DFT results

According to PBE, a two-dimensional crystal of ordered In0.5Ga0.5Te (remark: doubtful) has an E_vac − E_CBM of 4.10 eV.
At the PBE level, a two-dimensional crystal of BiAgCl4 shows an E_vac − E_CBM of 4.50 eV.
According to PBE0@PBE, a sheet of Pb2SSe (-1.5% biaxial strain in its plane) (remark: doubtful) has an E_vac − E_CBM of 2.48 eV.
According to PBE, a two-dimensional crystal of TiSSe (at the lattice parameters of HfSSe) (remark: doubtful) has an E_vac − E_CBM of 5.35 eV.
At the WC level, a sheet of AuBr (+6% uniaxial strain in its plane, at right angles to a shortest lattice vector) shows an E_vac − E_CBM of 3.22 eV.
At the rSCAN level, a two-dimensional crystal of MoSeTe (remark: doubtful) shows an E_vac − E_CBM of 4.46 eV.
At the PBE level, a two-dimensional crystal of PtPdSe2S2 shows an E_vac − E_CBM of 4.19 eV.
According to PBE, a two-dimensional crystal of ordered ReSe1.5S0.5 (in-plane ε_xx = ε_yy = +0.75%) (remark: doubtful) has an E_vac − E_CBM of 3.93 eV.
According to rSCAN, a two-dimensional crystal of ordered W0.5Mo0.5Se0.5STe0.5 (uniaxial Δa/a_0 = +1.6% at fixed transverse dimensions, with a the shortest lattice vector) (remark: doubtful) has an E_vac − E_CBM of 4.61 eV.
At the HSE06 level, a two-dimensional crystal of Sc2SeTe2 shows an E_vac − E_CBM of 4.66 eV.
According to PBE0@PBE, a two-dimensional crystal of ordered W0.5Mo0.5S1.5Se0.5 (remark: doubtful) has an E_vac − E_CBM of 3.58 eV.
At the PBE level, a sheet of SnPtS2Se2 shows an E_vac − E_CBM of 4.66 eV.